Computed values

formula & symmetry & theory & remark & result \\
\hline
BiKO$_{6}$Zr$_{2}$ & C2/m & DFT-LDA & doubtful: it includes the strain energy of another functional's geometry & heat of formation -2.81 eV/atom \\
BCoFe & Pbcm & GGA-PBE & - & distance from boron to the furthest atom in its first coordination sphere 2.180 Å \\